Relaxed structures from a DFT study of Ge on Si's site near the interface of HfO2/SiO2 on Si(001)

They can include metastable forms and reference structures, such as a clean host or a free molecule. Learned potentials proposed many of the starting structures, and made any amorphous part.

A periodic cell (GeH4Hf33O130Si121, charge -1, net moment 1 μB), relaxed in r2SCAN:
289
Lattice="10.8885 0 0 0 10.8885 0 1.0762 -0.3654 37.9438" pbc="T T T"
O 2.872 2.734 0.156
O 8.329 8.117 0.201
Si 9.479 9.267 0.24
Si 4.052 3.86 0.273
Si 2.017 7.041 0.348
Si 1.609 1.737 0.417
Si 4.118 9.385 0.395
Si 7.529 1.8 0.549
Si 7.213 6.972 0.485
Si 9.204 3.584 0.59
Si 0.263 8.149 1.52
Si 2.848 0.053 1.598
Si 5.698 2.789 1.638
Si 8.51 0.026 1.695
Si 3.049 5.47 1.705
Si 5.65 8.203 1.729
Si 0.119 2.774 1.849
Si 8.329 5.388 1.783
Si 4.294 1.384 2.958
Si 9.806 6.801 2.98
Si 1.549 9.534 2.98
Si 7.056 9.583 3.027
Si 6.948 4.11 3.146
Si 1.583 4.168 3.058
Si 4.36 6.813 3.114
Si 9.802 1.301 3.182
Si 5.654 0.037 4.367
Si 2.952 2.747 4.359
Si 8.37 2.715 4.428
Si 0.237 5.501 4.426
Si 2.933 8.199 4.372
Si 8.427 8.176 4.35
Si 5.667 5.478 4.518
Si 0.281 10.844 4.476
Si 4.309 9.554 5.747
Si 1.63 1.382 5.772
Si 7.002 1.373 5.77
Si 4.274 4.092 5.787
Si 9.757 4.102 5.76
Si 7.081 6.848 5.788
Si 1.591 6.858 5.769
Si 9.758 9.507 5.779
Si 2.977 0.031 7.145
Si 8.388 0.009 7.098
Si 0.239 2.74 7.117
Si 5.659 2.743 7.126
Si 2.935 5.486 7.121
Si 8.417 5.462 7.148
Si 5.687 8.204 7.122
Si 0.23 8.173 7.15
Si 4.337 1.395 8.513
Si 9.742 1.373 8.463
Si 1.585 4.13 8.477
Si 7.024 4.096 8.485
Si 4.32 6.825 8.479
Si 9.77 6.82 8.523
Si 1.597 9.543 8.486
Si 7.054 9.561 8.489
Si 11.086 -0.004 9.818
Si 8.374 2.72 9.84
Si 2.977 2.802 9.826
Si 5.675 5.462 9.848
Si 2.979 8.198 9.846
Si 5.722 0.043 9.854
Si 11.122 5.456 9.873
Si 8.396 8.194 9.863
Si 1.583 1.402 11.069
Si 9.71 4.095 11.188
Si 1.612 6.835 11.204
Si 7.021 6.831 11.207
Si 4.384 9.559 11.187
Si 7.053 1.376 11.279
Si 4.343 4.123 11.261
Si 9.737 9.553 11.254
Si 3.003 0.119 12.391
Si 11.082 2.672 12.439
Si 5.704 2.753 12.65
Si 2.99 5.531 12.595
Si 8.366 5.474 12.564
Si 5.716 8.201 12.612
Si 11.141 8.189 12.566
Si 8.363 -0.021 12.684
Si 1.558 4.058 13.71
Si 1.702 9.634 13.721
Si 4.307 1.347 13.935
Si 9.796 1.346 13.94
Si 9.767 6.821 13.916
Si 7.033 4.146 14.026
Si 4.286 6.942 14.022
Si 7.045 9.494 14.137
Si 0.587 0.201 15.146
Si 2.648 2.55 15.091
Si 10.967 5.195 15.077
Si 8.731 2.991 15.209
Si 3.338 8.814 15.179
Si 5.148 10.43 15.215
Si 5.861 5.791 15.31
Si 8.279 7.848 15.443
O 1.595 1.406 15.601
O 9.872 4.092 15.661
O 7.08 6.785 15.748
H 0.884 5.817 16.149
O 3.046 3.378 16.427
O 8.143 2.264 16.543
O 11.23 10.237 16.522
H 5.413 -0.046 16.622
O 5.091 5.458 16.703
O 2.587 8.721 16.654
O 8.984 8.085 16.902
Si 1.338 9.368 17.49
O 6.585 3.778 17.945
O 10.086 5.875 17.938
Si 2.628 3.42 17.997
Si 7.877 2.811 18.055
Si 9.871 7.475 18.141
O 11.344 8.168 18.095
O 1.125 4.034 18.178
Si 5.342 4.788 18.154
O 9.302 3.447 18.524
O 2.671 1.914 18.552
O 3.891 4.227 18.656
Si 10.533 4.516 18.722
O 1.944 10.282 18.67
O 7.363 1.626 18.991
O 5.877 5.833 19.268
Si 2.031 0.787 19.508
O 9.195 7.761 19.588
O 11.411 1.283 19.867
O 6.567 10.153 19.867
Si 7.462 0.582 20.218
O 9.061 0.275 20.327
O 10.659 4.802 20.294
O 2.903 0.606 20.834
Si 6.432 5.545 20.775
O 7.806 4.733 20.931
Si 10.3 1.034 21
Ge 10.197 7.486 21.136
Hf 5.799 9.087 21.32
O 6.567 7.073 21.39
O 5.294 4.643 21.512
O 6.965 1.163 21.63
O 2.953 5.846 21.638
O 9.917 2.407 21.831
O 4.003 8.259 21.771
Hf 9.565 4.431 21.903
O 1.321 7.929 21.943
O 3.021 3.2 22.117
Si 3.835 4.577 22.159
O 9.795 8.844 22.16
O 10.89 0.258 22.286
Si 2.779 7.325 22.275
O 9.274 6.418 22.503
O 4.9 10.524 22.59
Hf 3.204 1.065 22.731
O 7.16 9.314 22.701
O 11.322 4.804 23.083
Hf 7.485 7.336 23.314
Hf 11.355 9.356 23.287
O 2.393 10.034 23.302
Hf 6.573 0.629 23.533
O 1.543 1.888 23.545
O 4.963 1.964 23.675
O 3.821 4.787 23.806
Hf 10.379 1.638 23.893
O 6.803 5.352 23.912
O 3.007 7.384 23.936
O 8.332 1.753 23.97
O 9.099 4.266 24.034
Hf 1.856 3.848 24.134
O 5.598 7.656 24.106
Hf 4.184 9.25 24.148
Hf 10.276 5.95 24.667
O 11.305 7.8 24.657
O 10.609 -0.173 24.769
Hf 7.483 3.511 24.949
O 8.634 7.477 24.907
Hf 5.128 5.898 25.005
O 5.984 10.099 24.983
O 3.576 0.352 25.101
O 11.075 2.999 25.268
O 1.25 5.459 25.438
O 6.596 1.572 25.595
Hf 4.548 2.147 25.716
O 5.587 3.987 25.816
O 2.741 3.013 25.859
Hf 2.024 7.293 25.942
O 3.569 8.756 26.044
O 3.687 6.031 26.441
O 6.61 6.309 26.472
O 8.55 9.764 26.539
O 9.706 5.972 26.606
Hf 6.74 -0.248 26.774
Hf 10.45 10.444 26.812
O 1.418 0.771 26.937
O 7.937 3.703 26.879
Hf 8.237 7.576 26.881
O 1.175 9.113 26.875
Hf 2.967 10.462 26.931
O 9.897 1.47 27.054
Hf 0.931 2.709 27.13
O 4.689 0.805 27.376
O 6.462 8.8 27.623
Hf 6.498 4.875 27.907
O 1.848 6.865 28.043
O 9.915 7.912 28.078
O 7.247 1.092 28.243
O 10.373 3.893 28.207
O 2.241 3.765 28.302
Hf 8.841 2.492 28.375
O 4.906 3.588 28.38
Hf 3.318 5.485 28.422
O 8.009 6.097 28.623
Hf 9.95 5.83 28.741
O 5.155 6.349 28.871
O 2.732 9.663 28.881
O 10.565 10.324 28.897
Hf 11.681 8.5 28.972
Hf 5.571 1.833 29.208
O 0.897 1.868 29.403
O 7.27 3.45 29.425
Hf 5.708 8.289 29.412
O 5.356 10.45 29.709
O 3.691 1.48 29.907
O 11.054 6.922 30.136
Hf 2.346 2.971 30.19
O 9.243 1.866 30.287
O 2.867 5.111 30.35
O 7.331 8.172 30.389
Hf 3.543 10.334 30.533
Hf 10.867 0.489 30.593
O 9.526 4.63 30.763
O 4.352 8.444 30.921
O 0.91 9.354 30.89
O 5.835 2.471 31.25
Hf 7.912 3.226 31.391
O 1.927 0.832 31.639
O 1.056 3.678 31.673
Si 7.687 8.398 31.944
Si 10.571 4.483 31.973
O 3.505 3.388 32.058
O 7.063 4.916 32.09
Hf 11.144 7.85 32.12
O 9.151 7.846 32.211
O 9.867 0.092 32.305
O 2.372 7.208 32.279
O 7.444 9.949 32.315
Hf 2.502 5.182 32.43
Si 4.817 2.591 32.517
O 11.217 5.802 32.633
O 7.792 1.707 32.662
O 3.208 9.831 32.741
O 6.488 7.586 32.786
Si 8.389 0.241 32.93
O 4.234 1.129 32.937
Si 2.732 0.466 33.018
O 4.713 5.935 32.95
Hf 4.04 7.944 32.965
O 9.767 3.571 33.091
Si 6.361 5.929 33.097
O 5.427 3.314 33.853
O 11.19 8.699 33.928
O 1.912 0.768 34.346
O 2.422 5.182 34.41
O 7.17 5.822 34.519
O 8.237 0.05 34.559
Si 9.975 3.428 34.74
O 3.4 7.605 34.835
O 11.499 2.878 35.103
O 8.786 2.498 35.284
O 9.622 4.899 35.303
O 9.247 7.455 35.253
O 3.476 2.541 35.359
Si 5.103 2.797 35.373
Si 2.426 6.432 35.428
Si 10.75 8.119 35.35
O 6.187 1.571 35.541
Si 1.948 1.953 35.456
Si 8.472 6.049 35.472
Si 7.798 1.234 35.561
O 11.809 6.96 35.745
O 5.437 3.81 36.617
O 10.805 9.214 36.591
O 1.861 1.266 36.928
O 2.863 5.87 36.901
O 7.855 5.993 36.98
O 8.143 0.769 37.067
H 5.843 9.591 37.13
H 10.781 3.656 37.217
O 4.114 7.881 37.869

A periodic cell (GeH4Hf33O130Si121, charge -1, net moment 1 μB), relaxed in r2SCAN:
289
Lattice="10.8885 0 0 0 10.8885 0 1.0762 -0.3654 37.9438" pbc="T T T"
O 2.896 2.742 0.162
O 8.353 8.125 0.197
Si 9.504 9.274 0.229
Si 4.076 3.869 0.27
Si 2.04 7.048 0.34
Si 1.632 1.746 0.427
Si 4.141 9.392 0.388
Si 7.554 1.812 0.547
Si 7.236 6.981 0.483
Si 9.231 3.597 0.589
Si 0.29 8.163 1.514
Si 2.878 0.062 1.598
Si 5.726 2.805 1.637
Si 8.541 0.038 1.689
Si 3.077 5.484 1.701
Si 5.677 8.218 1.726
Si 8.357 5.402 1.783
Si 0.146 2.791 1.854
Si 4.325 1.398 2.957
Si 9.836 6.817 2.977
Si 1.577 9.546 2.978
Si 7.086 9.598 3.023
Si 6.976 4.126 3.146
Si 1.613 4.185 3.059
Si 4.389 6.828 3.111
Si 9.83 1.315 3.181
Si 8.459 8.195 4.349
Si 5.688 0.056 4.365
Si 8.401 2.732 4.427
Si 2.985 2.765 4.359
Si 0.27 5.522 4.426
Si 2.966 8.217 4.37
Si 0.314 -0.027 4.475
Si 5.699 5.497 4.518
Si 4.343 9.574 5.744
Si 1.664 1.4 5.772
Si 7.035 1.393 5.771
Si 4.307 4.112 5.787
Si 9.79 4.121 5.758
Si 1.625 6.878 5.769
Si 7.115 6.867 5.788
Si 9.793 9.527 5.779
Si 8.426 0.033 7.098
Si 3.015 0.053 7.144
Si 0.275 2.762 7.116
Si 5.696 2.766 7.127
Si 2.971 5.51 7.121
Si 8.454 5.484 7.148
Si 5.724 8.229 7.121
Si 0.269 8.196 7.151
Si 4.373 1.419 8.513
Si 9.78 1.397 8.465
Si 7.063 4.119 8.488
Si 1.621 4.154 8.476
Si 9.81 6.843 8.522
Si 4.357 6.85 8.479
Si 1.638 9.567 8.489
Si 7.093 9.587 8.488
Si 11.13 0.023 9.819
Si 8.416 2.748 9.846
Si 3.015 2.832 9.824
Si 5.716 5.491 9.847
Si 5.765 0.072 9.853
Si 11.162 5.48 9.876
Si 3.021 8.224 9.853
Si 8.441 8.222 9.859
Si 1.622 1.436 11.069
Si 9.751 4.125 11.198
Si 1.652 6.857 11.209
Si 7.068 6.862 11.201
Si 4.432 9.588 11.189
Si 7.094 1.404 11.283
Si 4.38 4.155 11.257
Si 9.783 9.578 11.253
Si 3.05 0.157 12.383
Si 11.126 2.704 12.451
Si 5.745 2.794 12.646
Si 8.408 5.513 12.571
Si 3.034 5.559 12.603
Si 5.777 8.232 12.611
Si 11.182 8.212 12.572
Si 8.415 0.006 12.682
Si 1.603 4.087 13.73
Si 1.753 9.663 13.703
Si 4.353 1.389 13.928
Si 9.835 1.375 13.947
Si 9.809 6.85 13.938
Si 7.066 4.191 14.027
Si 4.347 6.975 14.015
Si 7.115 9.517 14.142
Si 0.632 0.217 15.131
Si 2.69 2.569 15.104
Si 10.999 5.212 15.095
Si 3.427 8.871 15.136
Si 8.75 3.022 15.205
Si 5.223 10.479 15.187
Si 5.9 5.832 15.336
Si 8.333 7.872 15.487
O 1.639 1.417 15.596
O 9.895 4.113 15.673
O 7.123 6.819 15.791
H 0.89 5.83 16.186
O 8.114 2.311 16.524
O 3.07 3.371 16.46
O 11.288 10.234 16.5
H 5.461 -0.014 16.604
O 2.736 8.828 16.636
O 5.097 5.499 16.715
O 9.042 8.107 16.954
Si 1.432 9.377 17.443
O 0.628 8.071 17.924
Si 7.85 2.837 18.044
Si 2.618 3.432 18.021
O 6.588 3.844 17.972
O 10.065 5.889 18.015
Si 10.012 7.505 18.135
O 1.116 4.06 18.171
Si 5.331 4.838 18.175
O 9.288 3.439 18.52
O 2.598 1.936 18.601
O 3.887 4.244 18.672
Si 10.521 4.5 18.744
O 1.936 10.275 18.679
O 7.301 1.631 18.935
O 5.843 5.901 19.287
Si 1.955 0.778 19.523
O 9.56 7.963 19.631
O 6.4 10.193 19.834
O 11.303 1.19 19.86
Si 7.314 0.618 20.192
O 8.9 0.255 20.344
O 10.655 4.73 20.321
Si 6.413 5.628 20.796
O 2.815 0.614 20.857
O 7.771 4.784 20.907
Si 10.176 0.975 20.989
Ge 10.294 7.413 21.218
Hf 5.661 9.087 21.262
O 6.634 7.165 21.388
O 3.866 8.21 21.432
O 6.774 1.248 21.566
O 5.234 4.803 21.552
O 2.797 5.835 21.631
O 9.837 2.369 21.802
O 1.183 7.994 21.796
Hf 9.5 4.403 21.912
Si 2.683 7.368 22.141
O 3.007 3.227 22.158
Si 3.772 4.639 22.18
O 10.715 0.163 22.273
O 9.599 8.611 22.363
O 7.125 9.526 22.592
O 4.78 10.439 22.575
Hf 3.124 1.049 22.75
O 9.135 6.243 22.758
O 11.264 4.779 23.087
Hf 7.684 7.674 23.208
O 2.294 10.003 23.308
Hf 11.27 9.395 23.376
Hf 6.505 0.585 23.465
O 1.444 1.88 23.47
O 4.874 1.916 23.68
O 3.768 4.856 23.822
O 2.93 7.48 23.785
O 8.26 1.528 23.945
Hf 10.278 1.729 23.875
O 5.636 7.618 23.948
O 9.147 3.906 24.016
O 6.778 5.025 23.998
Hf 1.83 3.839 24.125
Hf 4.154 9.217 24.186
O 11.242 7.741 24.629
Hf 10.2 5.895 24.672
O 10.586 -0.141 24.785
Hf 7.449 3.379 24.978
Hf 5.242 5.851 24.968
O 8.546 7.519 24.954
O 5.962 10.041 24.964
O 3.526 0.283 25.096
O 11.086 2.973 25.293
O 1.209 5.435 25.414
O 6.533 1.524 25.584
Hf 4.504 2.117 25.714
O 2.707 2.976 25.828
Hf 2.01 7.238 25.913
O 5.527 3.927 25.959
O 3.554 8.698 26.047
O 3.679 6.013 26.379
O 6.587 6.289 26.489
O 9.634 5.927 26.597
O 8.527 9.761 26.567
O 1.148 9.085 26.84
Hf 10.428 10.433 26.819
Hf 6.714 10.622 26.759
O 7.914 3.664 26.905
Hf 8.187 7.563 26.92
Hf 2.939 10.418 26.935
O 1.406 0.742 26.969
O 9.877 1.454 27.062
Hf 0.912 2.68 27.142
O 4.646 0.782 27.375
O 6.425 8.789 27.622
Hf 6.461 4.819 27.916
O 1.823 6.837 27.995
O 9.899 7.874 28.067
O 7.214 1.07 28.239
O 10.353 3.868 28.215
O 2.229 3.75 28.274
Hf 8.818 2.466 28.388
Hf 3.312 5.472 28.379
O 4.861 3.586 28.504
O 7.977 6.065 28.638
Hf 9.917 5.799 28.743
O 5.127 6.346 28.856
O 2.727 9.599 28.866
O 10.561 10.294 28.902
Hf 11.67 8.465 28.952
Hf 5.543 1.789 29.235
O 0.895 1.858 29.418
O 7.258 3.422 29.441
Hf 5.676 8.277 29.416
O 5.315 10.43 29.721
O 3.658 1.441 29.923
O 11.045 6.903 30.123
Hf 2.356 2.979 30.167
O 9.236 1.836 30.297
O 2.828 5.126 30.318
O 7.312 8.174 30.379
Hf 3.488 10.298 30.54
Hf 10.867 0.472 30.596
O 9.526 4.605 30.767
O 4.333 8.425 30.932
O 0.945 9.329 30.873
O 5.844 2.415 31.267
Hf 7.911 3.202 31.4
O 1.907 0.799 31.661
O 1.07 3.662 31.669
Si 7.686 8.389 31.932
O 3.532 3.4 32.018
Si 10.581 4.463 31.969
O 7.062 4.893 32.096
Hf 11.15 7.834 32.108
O 9.155 7.839 32.184
O 9.873 0.061 32.308
O 2.375 7.202 32.288
O 7.446 9.937 32.323
Hf 2.512 5.178 32.412
Si 4.814 2.579 32.519
O 11.222 5.79 32.619
O 7.814 1.693 32.682
O 6.496 7.571 32.78
O 3.216 9.821 32.758
Si 8.399 0.221 32.94
Si 2.721 0.45 33.036
O 4.209 1.138 32.965
O 4.717 5.927 32.95
Hf 4.047 7.935 32.974
O 9.784 3.557 33.095
Si 6.366 5.915 33.097
O 5.425 3.309 33.852
O 11.195 8.684 33.915
O 1.909 0.752 34.37
O 2.426 5.174 34.398
O 7.176 5.814 34.52
O 8.248 0.034 34.57
Si 9.988 3.421 34.743
O 3.405 7.595 34.841
O 11.51 2.874 35.115
O 9.253 7.45 35.247
O 8.8 2.488 35.288
O 9.628 4.892 35.304
Si 10.759 8.11 35.342
O 3.484 2.535 35.369
Si 5.111 2.791 35.373
Si 2.43 6.419 35.422
O 6.198 1.567 35.54
Si 1.956 1.947 35.468
Si 8.479 6.044 35.47
Si 7.809 1.227 35.563
O 11.812 6.948 35.74
O 5.453 3.81 36.611
O 10.823 9.211 36.578
O 1.875 1.268 36.945
O 2.873 5.868 36.9
O 7.869 5.997 36.983
O 8.153 0.773 37.074
H 5.864 9.6 37.123
H 10.811 3.674 37.219
O 4.141 7.885 37.86

A periodic cell (GeH4Hf33O130Si121), relaxed in r2SCAN:
289
Lattice="10.8885 0 0 0 10.8885 0 1.0762 -0.3654 37.9438" pbc="T T T"
O 2.897 2.738 0.132
O 8.36 8.115 0.185
Si 9.5 9.275 0.244
Si 4.072 3.869 0.266
Si 1.633 1.745 0.415
Si 2.043 7.055 0.352
Si 4.146 9.391 0.396
Si 7.238 6.979 0.489
Si 7.551 1.812 0.556
Si 9.23 3.593 0.592
Si 0.292 8.165 1.525
Si 2.878 0.063 1.598
Si 5.723 2.805 1.641
Si 8.537 0.036 1.698
Si 3.077 5.48 1.703
Si 5.681 8.215 1.734
Si 0.151 2.787 1.849
Si 8.36 5.4 1.787
Si 4.326 1.395 2.962
Si 9.84 6.812 2.986
Si 1.584 9.546 2.986
Si 7.089 9.592 3.035
Si 1.617 4.178 3.063
Si 4.395 6.82 3.116
Si 9.837 1.31 3.183
Si 6.981 4.121 3.151
Si 5.692 0.052 4.374
Si 8.408 2.726 4.433
Si 2.99 2.76 4.368
Si 0.277 5.515 4.433
Si 2.973 8.211 4.376
Si 8.465 8.19 4.361
Si 0.319 -0.03 4.482
Si 5.706 5.491 4.525
Si 1.671 1.394 5.782
Si 7.045 1.385 5.779
Si 4.316 4.105 5.796
Si 9.799 4.113 5.767
Si 1.635 6.869 5.777
Si 7.122 6.859 5.799
Si 9.802 9.521 5.789
Si 4.351 9.565 5.754
Si 8.435 0.025 7.111
Si 0.285 2.755 7.129
Si 5.706 2.758 7.136
Si 2.983 5.503 7.133
Si 5.733 8.22 7.134
Si 3.024 0.044 7.154
Si 8.464 5.475 7.158
Si 0.28 8.187 7.16
Si 4.387 1.407 8.522
Si 9.791 1.389 8.481
Si 1.637 4.143 8.488
Si 7.075 4.108 8.497
Si 4.371 6.841 8.497
Si 9.823 6.833 8.533
Si 1.649 9.555 8.499
Si 7.106 9.574 8.502
Si 11.141 0.009 9.832
Si 3.033 2.818 9.837
Si 5.779 0.06 9.866
Si 8.425 2.739 9.861
Si 0.29 5.471 9.886
Si 5.735 5.48 9.862
Si 3.033 8.217 9.869
Si 8.456 8.208 9.875
Si 1.64 1.418 11.079
Si 9.766 4.117 11.207
Si 1.666 6.847 11.223
Si 7.089 6.845 11.224
Si 4.449 9.58 11.207
Si 7.107 1.388 11.301
Si 4.406 4.137 11.271
Si 9.796 9.564 11.271
Si 3.07 0.15 12.405
Si 11.134 2.684 12.45
Si 3.056 5.543 12.604
Si 8.439 5.503 12.599
Si 5.794 8.219 12.627
Si 11.196 8.199 12.592
Si 8.425 -0.011 12.703
Si 5.768 2.776 12.673
Si 1.617 4.07 13.71
Si 1.778 9.643 13.717
Si 4.367 1.381 13.964
Si 9.857 1.354 13.96
Si 9.833 6.846 13.982
Si 4.372 6.947 14.025
Si 7.115 4.16 14.052
Si 7.123 9.503 14.171
Si 0.655 0.196 15.141
Si 2.682 2.567 15.11
Si 11.048 5.2 15.101
Si 8.814 3.005 15.245
Si 3.437 8.83 15.152
Si 5.223 10.455 15.218
Si 5.94 5.801 15.328
Si 8.34 7.863 15.531
O 1.65 1.402 15.622
O 9.966 4.091 15.704
O 7.138 6.799 15.834
H 0.979 5.798 16.18
O 2.999 3.425 16.457
O 11.304 10.209 16.514
H 5.463 -0.045 16.638
O 8.247 2.306 16.608
O 2.715 8.742 16.644
O 5.135 5.409 16.693
O 9.025 8.1 17.03
Si 1.443 9.351 17.45
O 10.102 5.859 17.927
Si 2.634 3.426 18.032
O 6.637 3.782 18.016
O 0.607 8.1 18.03
Si 7.93 2.819 18.112
Si 10.023 7.457 18.149
Si 5.367 4.771 18.153
O 1.152 4.057 18.328
O 2.647 1.907 18.55
O 9.332 3.462 18.682
O 3.928 4.194 18.678
O 1.991 10.25 18.672
Si 10.554 4.559 18.799
O 7.395 1.599 18.999
O 5.863 5.849 19.259
Si 2.018 0.763 19.484
O 9.565 7.712 19.712
O 11.375 1.198 19.841
O 6.511 10.119 19.859
Si 7.423 0.541 20.212
O 10.627 5.032 20.349
O 9.015 0.198 20.358
O 2.88 0.614 20.821
Si 6.374 5.553 20.771
Si 10.263 0.989 20.975
O 7.744 4.738 20.965
Ge 10.201 7.543 21.321
Hf 5.665 9.063 21.271
O 6.523 7.087 21.374
O 5.219 4.678 21.508
O 3.813 8.232 21.503
O 6.899 1.13 21.612
O 2.823 5.804 21.563
O 1.08 7.793 21.745
O 9.895 2.4 21.758
Hf 9.506 4.393 21.88
O 2.976 3.192 22.13
Si 3.754 4.593 22.131
Si 2.641 7.308 22.126
O 10.833 0.257 22.295
O 9.698 8.88 22.285
O 9.315 6.433 22.433
O 4.802 10.463 22.57
Hf 3.142 1.063 22.709
O 7.048 9.316 22.676
O 11.265 4.767 23.083
O 2.293 10.002 23.228
Hf 7.394 7.36 23.304
Hf 11.27 9.419 23.4
Hf 6.522 0.566 23.502
O 1.484 1.881 23.534
O 4.903 1.898 23.643
O 3.732 4.852 23.77
O 2.83 7.459 23.771
O 8.279 1.734 23.928
Hf 10.321 1.672 23.873
O 6.777 5.379 23.88
O 9.032 4.252 23.973
O 5.471 7.627 24.027
Hf 1.818 3.837 24.128
Hf 4.076 9.237 24.136
O 11.226 7.776 24.643
Hf 10.223 5.91 24.674
O 10.557 -0.142 24.785
Hf 7.425 3.473 24.938
O 8.57 7.445 24.881
Hf 5.105 5.853 24.994
O 5.901 10.062 24.979
O 3.481 0.304 25.064
O 11.015 2.999 25.269
O 1.2 5.443 25.427
O 6.555 1.533 25.56
Hf 4.497 2.092 25.681
O 5.516 3.925 25.696
O 2.703 2.984 25.832
Hf 1.96 7.268 25.938
O 3.491 8.717 26.013
O 3.637 6.03 26.398
O 6.573 6.266 26.459
O 8.503 9.75 26.515
O 9.658 5.952 26.598
Hf 6.679 10.618 26.763
O 1.374 0.755 26.941
O 7.868 3.685 26.859
Hf 8.2 7.561 26.871
O 1.116 9.102 26.855
Hf 2.908 10.432 26.927
Hf 10.387 10.437 26.852
O 9.856 1.464 27.058
Hf 0.889 2.695 27.136
O 4.641 0.764 27.339
O 6.429 8.769 27.604
Hf 6.481 4.885 27.95
O 1.8 6.847 28.015
O 9.88 7.903 28.059
O 7.203 1.089 28.218
O 10.33 3.888 28.192
O 4.892 3.58 28.344
O 2.216 3.75 28.28
Hf 8.799 2.486 28.379
Hf 3.285 5.472 28.405
O 7.981 6.109 28.63
Hf 9.924 5.821 28.755
O 5.123 6.34 28.855
O 2.693 9.639 28.866
O 10.521 10.312 28.906
Hf 11.646 8.489 28.973
Hf 5.541 1.826 29.203
O 0.863 1.868 29.392
O 7.251 3.46 29.425
Hf 5.685 8.289 29.413
O 5.322 10.441 29.681
O 3.659 1.471 29.878
O 11.034 6.916 30.122
Hf 2.318 2.967 30.185
O 9.213 1.859 30.278
O 2.838 5.105 30.322
O 7.31 8.182 30.383
Hf 3.508 10.324 30.524
Hf 10.845 0.488 30.605
O 9.517 4.633 30.747
O 4.323 8.442 30.904
O 0.889 9.352 30.881
O 5.818 2.464 31.23
Hf 7.896 3.225 31.406
O 1.904 0.835 31.625
O 1.041 3.678 31.668
Si 7.673 8.398 31.942
O 3.497 3.391 32.032
Si 10.556 4.485 31.967
O 7.046 4.917 32.083
Hf 11.134 7.852 32.137
O 9.14 7.846 32.191
O 9.848 0.1 32.306
O 2.363 7.204 32.267
O 7.432 9.949 32.313
Hf 2.495 5.182 32.436
Si 4.803 2.588 32.507
O 11.205 5.804 32.622
O 7.769 1.703 32.656
O 3.182 9.83 32.716
O 6.472 7.585 32.777
Si 8.37 0.24 32.94
O 4.216 1.122 32.904
O 4.699 5.936 32.943
Si 2.713 0.467 33.01
Hf 4.027 7.945 32.969
O 9.743 3.573 33.074
Si 6.35 5.928 33.101
O 5.419 3.307 33.837
O 11.179 8.705 33.925
O 1.903 0.77 34.339
O 2.415 5.191 34.404
O 7.164 5.827 34.516
O 8.224 0.051 34.563
Si 9.967 3.429 34.734
O 3.385 7.611 34.822
O 11.493 2.879 35.082
O 9.24 7.462 35.239
O 3.471 2.548 35.333
O 8.776 2.498 35.265
O 9.617 4.905 35.283
Si 5.099 2.801 35.37
Si 2.418 6.437 35.434
Si 10.741 8.126 35.357
O 6.181 1.571 35.532
Si 1.944 1.957 35.454
Si 8.468 6.054 35.474
Si 7.792 1.237 35.571
O 11.798 6.959 35.73
O 5.444 3.82 36.6
O 10.816 9.222 36.587
O 1.872 1.276 36.924
O 2.868 5.887 36.9
O 7.866 5.999 36.983
O 8.15 0.784 37.072
H 5.873 9.596 37.129
H 10.796 3.662 37.212
O 4.147 7.885 37.859
